At the PBEsol level, SnSi5C6 [C2] shows a hole effective mass m_h* harmonically averaged over directions of 0.521 m_0.

At the PBE level, ordered CdSn0.5Ge0.5O3 [R3] (remark: doubtful) shows a hole effective mass m_h* harmonically averaged over directions of 2.490 m_0.

According to PBE, Mg2HgSTe2 [P3m1] (remark: doubtful: the gap is so narrow that the bands may be inverted) has a hole effective mass m_h* harmonically averaged over directions of 0.137 m_0.

According to PBE, B3Al2P5 [C2] has a hole effective mass m_h* harmonically averaged over directions of 0.321 m_0.

According to GFN1-xTB (tight binding), ordered Ge0.2Si0.8 [C2/m] (+3% uniaxial strain along [010]) (remark: doubtful: the gap is so narrow that the bands may be inverted) has a hole effective mass m_h* harmonically averaged over directions of 0.282 m_0.

At the PBE+D3 level, CuLi2TeS3I [Cm] (+1% biaxial strain in the (010) plane) shows a hole effective mass m_h* harmonically averaged over directions of 0.767 m_0.

At the PBEsol level, YLuAl2O6 [P-3m1] (+3.6% uniaxial strain along [0001], other dimensions held) shows a hole effective mass m_h* harmonically averaged over directions of 1.260 m_0, an E_strain of 12.18 meV/atom and a uniaxial stress (tension positive) of 9.553 GPa.

At the PBE level, Zr2HfO6 [C2] (remark: doubtful) shows a hole effective mass m_h* harmonically averaged over directions of 2.184 m_0.